Calculated properties

- LaMgZnNbN4 (space group Cc): r²SCAN with independent particles and HSE06's gap, at long wavelengths long-wave birefringence by independent particles 0.061, long-wave refractive index by independent particles 2.52
- LaSb3Te7Se2 (space group C2221): an independent-particle absorption spectrum (r²SCAN, shifted to HSE06's gap) long-wave birefringence by independent particles 0.393, spread of the onset of absorption between polarisations 0.03 eV, long-wave refractive index by independent particles 4.10, electronic permittivity by independent particles 16.79, limiting solar efficiency of a film 50 nm thick 27.1 %, theoretical height of the onset of absorption above the band gap 0.12 eV
- Ga2Se5 (space group I4/m): r²SCAN with independent particles and HSE06's gap, at long wavelengths long-wave birefringence by independent particles 0.723, long-wave refractive index by independent particles 3.25
- Ca3Y9Al18CrSiO48 (space group P1): r²SCAN+U with independent particles and r²SCAN+U's gap, at long wavelengths long-wave birefringence by independent particles 0.032, long-wave refractive index by independent particles 1.99
- ZrMo6S8 (space group P-1): an independent-particle absorption spectrum (r²SCAN, shifted to HSE06's gap) long-wave birefringence by independent particles 0.637, spread of the onset of absorption between polarisations 0.19 eV, long-wave refractive index by independent particles 3.97, electronic permittivity by independent particles 15.74, limiting solar efficiency of a film 100 nm thick 21.0 %, theoretical height of the onset of absorption above the band gap 0.17 eV
- MgTiVO4 (space group P4122): r²SCAN+U with independent particles and r²SCAN+U's gap, at long wavelengths long-wave birefringence by independent particles 0.022, long-wave refractive index by independent particles 2.63
- YSiBrF4 (space group P21/m): r²SCAN with independent particles and HSE06's gap, at long wavelengths long-wave birefringence by independent particles 0.275, long-wave refractive index by independent particles 1.63
- YGeSiH4BrF2 (space group P2/m): r²SCAN with independent particles and HSE06's gap, at long wavelengths long-wave birefringence by independent particles 0.257, long-wave refractive index by independent particles 1.83
- CuSbTeSe (space group Pnma): r²SCAN with independent particles and HSE06's gap, at long wavelengths long-wave birefringence by independent particles 0.312, long-wave refractive index by independent particles 3.71
- rutile (titanium dioxide): r²SCAN with independent particles and HSE06's gap, at long wavelengths long-wave birefringence by independent particles 0.194, long-wave refractive index by independent particles 2.44 [measured: size of the birefringence 0.287 (rutile, at 589 nm), refractive index 2.72 (rutile, average)]
- Ta2V4O9 (space group P-3c1): r²SCAN+U with independent particles and r²SCAN+U's gap, at long wavelengths long-wave birefringence by independent particles 0.234, long-wave refractive index by independent particles 2.81
- LaAcTc2O10 (space group P-4m2): r²SCAN with independent particles and HSE06's gap, at long wavelengths long-wave birefringence by independent particles 0.117, long-wave refractive index by independent particles 2.09